{"compound": "the reaction Al(CH3)* → Al* + CH3* on Rh(111)", "method": "r2SCAN+rVV10//rev-vdW-DF2", "remark": "the same calculation in rev-vdW-DF2 missed its lab check; the slab's lower magnetic state isn't used", "activation energy (Ea) relative to the adsorbed reactant state [eV]": 0.98}
{"compound": "Ti(HF)(NH)F3(a) → Ti(NH)F3(a) + HF(a), TiN(100), N/Ti termination", "method": "optB88-vdW//rev-vdW-DF2", "remark": "the same calculation in rev-vdW-DF2 missed its lab check; freeing the products takes more than this barrier; a reactant or product has no intact minimum", "activation energy (Ea) relative to the adsorbed reactant state [eV]": 0.26}
{"compound": "the reaction NiCp(NO)* → Ni(NO)* + (Cp)* on Al/Ni-terminated NiAl(110)", "method": "r2SCAN+rVV10//rev-vdW-DF2", "remark": "the same calculation in rev-vdW-DF2 missed its lab check", "activation energy (Ea) relative to the adsorbed reactant state [eV]": 1.82, "transition-state energy relative to the gas-phase reactant [eV]": -0.69}
{"compound": "formation of surface-bound CHCHCHCCH from adsorbed cyclo[CCHCHCHCH] on the Si termination of IrSi(011) (lattice constants b < a < c)", "method": "optB88-vdW//rev-vdW-DF2", "remark": "the same calculation in rev-vdW-DF2 missed its lab check; the barrier may be too low, as DFT didn't follow the whole path", "activation energy (Ea) relative to the adsorbed reactant state [eV]": 1.03}